formula, case, theory, remark, result
AlF adsorbed on Rh(211), slab cell with a surface area of 1.07 nm², optB88-vdW//rev-vdW-DF2, not checked against measurements; lies above a mixture of thinner and denser layers in rev-vdW-DF2, mean adsorption energy per adsorbate (negative if bound) (3.7 per nm²) -3.76 eV; mean adsorption energy per adsorbate (negative if bound) (6.6 per nm²) -3.81 eV; mean adsorption energy per adsorbate (negative if bound) (7.5 per nm²) -3.73 eV; mean adsorption energy per adsorbate (negative if bound) (9.4 per nm²) -3.73 eV; mean adsorption energy per adsorbate (negative if bound) (12.2 per nm²) -3.56 eV; mean adsorption energy per adsorbate (negative if bound) (13.1 per nm²) -3.48 eV
"NO/t-MoSi₂(112), Si-terminated surface", slab cell with a surface area of 1.24 nm², r²SCAN+rVV10//rev-vdW-DF2, not checked against measurements, mean adsorption energy per adsorbate (negative if bound) (0.8 per nm²) -2.55 eV
"PF₃/IrAl(110), Al/Ir-terminated surface", slab cell with a surface area of 1.02 nm², optB88-vdW//rev-vdW-DF2, not checked against measurements, mean adsorption energy per adsorbate (negative if bound) (1.0 per nm²) -1.92 eV; mean adsorption energy per adsorbate (negative if bound) (2.0 per nm²) -1.95 eV; mean adsorption energy per adsorbate (negative if bound) (2.9 per nm²) -1.91 eV; mean adsorption energy per adsorbate (negative if bound) (3.9 per nm²) -1.90 eV; mean adsorption energy per adsorbate (negative if bound) (4.9 per nm²) -1.67 eV; mean adsorption energy per adsorbate (negative if bound) (5.9 per nm²) -1.39 eV
an adlayer of NO on Si-terminated PtSi(011) (axes b < a < c), 1.58 nm² cell, optB88-vdW//rev-vdW-DF2, not checked against measurements, mean adsorption energy per adsorbate (negative if bound) (0.6 per nm²) -1.41 eV; mean adsorption energy per adsorbate (negative if bound) (2.5 per nm²) -1.48 eV; mean adsorption energy per adsorbate (negative if bound) (3.8 per nm²) -1.46 eV; mean adsorption energy per adsorbate (negative if bound) (5.1 per nm²) -1.48 eV
NH₃ adsorbed on Cu(111), slab cell with a surface area of 0.9 nm², optB88-vdW//rev-vdW-DF2, at best metastable in rev-vdW-DF2, mean adsorption energy per adsorbate (negative if bound) (5.5 per nm²) -0.39 eV
adlayer of chd on Ir(211), "1.82 nm² cell, chd: 1,3-cyclohexadiene", RPBE//rev-vdW-DF2, not checked against measurements, mean adsorption energy per adsorbate (negative if bound) (3.8 per nm²) -0.02 eV
adlayer of NO on Si-terminated IrSi(011) (axes b < a < c), slab cell with a surface area of 1.57 nm², optB88-vdW//rev-vdW-DF2, not checked against measurements; lies above a mixture of thinner and denser layers in rev-vdW-DF2, mean adsorption energy per adsorbate (negative if bound) (5.1 per nm²) -1.69 eV
adlayer of C₂H₄ on the Si termination of MnP-type RhSi(011) in the b < a < c setting, slab cell with a surface area of 1.58 nm², rev-vdW-DF2, "not checked against measurements; the surface itself rearranges; at best metastable in rev-vdW-DF2; a forced packing, past saturation", mean adsorption energy per adsorbate (negative if bound) (6.9 per nm²) -0.25 eV
(111) surface of molybdenum covered with adsorbed ethylbenzene, "1.55 nm² cell, PhEt: ethylbenzene", r²SCAN+rVV10//rev-vdW-DF2, not checked against measurements, mean adsorption energy per adsorbate (negative if bound) (0.6 per nm²) -2.39 eV; mean adsorption energy per adsorbate (negative if bound) (1.9 per nm²) -2.50 eV; mean adsorption energy per adsorbate (negative if bound) (2.6 per nm²) -1.91 eV; mean adsorption energy per adsorbate (negative if bound) (3.9 per nm²) -1.21 eV
an adlayer of CO on Ru(10-11), 0.93 nm² cell, RPBE//rev-vdW-DF2, -, mean adsorption energy per adsorbate (negative if bound) (1.1 per nm²) -1.63 eV; mean adsorption energy per adsorbate (negative if bound) (4.3 per nm²) -1.62 eV; mean adsorption energy per adsorbate (negative if bound) (7.6 per nm²) -1.54 eV; mean adsorption energy per adsorbate (negative if bound) (9.7 per nm²) -1.48 eV; mean adsorption energy per adsorbate (negative if bound) (11.9 per nm²) -1.28 eV; mean adsorption energy per adsorbate (negative if bound) (15.1 per nm²) -0.92 eV
an adlayer of NO on Si-terminated TaSi2(10-12), 1.53 nm² cell, RPBE//rev-vdW-DF2, not checked against measurements; the surface itself rearranges; at best metastable in rev-vdW-DF2, mean adsorption energy per adsorbate (negative if bound) (5.2 per nm²) -1.74 eV; mean adsorption energy per adsorbate (negative if bound) (6.5 per nm²) -1.68 eV; mean adsorption energy per adsorbate (negative if bound) (9.2 per nm²) -1.40 eV
an adlayer of N(CH3)3 on Al-terminated RuAl(100), 1.07 nm² cell, RPBE//rev-vdW-DF2, not checked against measurements, mean adsorption energy per adsorbate (negative if bound) (0.9 per nm²) -0.18 eV; mean adsorption energy per adsorbate (negative if bound) (1.9 per nm²) -0.08 eV; mean adsorption energy per adsorbate (negative if bound) (2.8 per nm²) 0.00 eV
NH₃ adsorbed on W(110), slab cell with a surface area of 1.14 nm², optB88-vdW//rev-vdW-DF2, -, mean adsorption energy per adsorbate (negative if bound) (0.9 per nm²) -1.20 eV; mean adsorption energy per adsorbate (negative if bound) (3.5 per nm²) -1.04 eV; mean adsorption energy per adsorbate (negative if bound) (5.3 per nm²) -0.88 eV; mean adsorption energy per adsorbate (negative if bound) (7.0 per nm²) -0.76 eV
"NO/HfN(100), Hf/N-terminated surface", slab cell with a surface area of 1.03 nm², RPBE//rev-vdW-DF2, not checked against measurements; the surface itself rearranges, mean adsorption energy per adsorbate (negative if bound) (5.8 per nm²) -2.10 eV; mean adsorption energy per adsorbate (negative if bound) (6.8 per nm²) -1.87 eV
"CO/Al₃Sc(111), Al/Sc-terminated surface", slab cell with a surface area of 1.16 nm², optB88-vdW//rev-vdW-DF2, not checked against measurements, mean adsorption energy per adsorbate (negative if bound) (3.4 per nm²) -1.17 eV; mean adsorption energy per adsorbate (negative if bound) (5.2 per nm²) -1.09 eV; mean adsorption energy per adsorbate (negative if bound) (6.9 per nm²) -1.01 eV; mean adsorption energy per adsorbate (negative if bound) (8.6 per nm²) -0.93 eV; mean adsorption energy per adsorbate (negative if bound) (10.3 per nm²) -0.88 eV
"CO-covered Ni-terminated δ-Ni₂Si(100), indexed with b < a < c", slab cell with a surface area of 1.05 nm², optB88-vdW//rev-vdW-DF2, "not checked against measurements; the surface itself rearranges; a forced packing, past saturation", mean adsorption energy per adsorbate (negative if bound) (13.4 per nm²) -0.83 eV; mean adsorption energy per adsorbate (negative if bound) (14.3 per nm²) -0.74 eV